Simulation summary

At the PBE level, Nb3TaNa4O12 (space group Im-3m, #229) (remark: doubtful: it includes the strain energy of another functional's geometry) shows an energy of mixing from NaTaO3 and NaNbO3 in the Pm-3m structure of 0.204 meV/atom.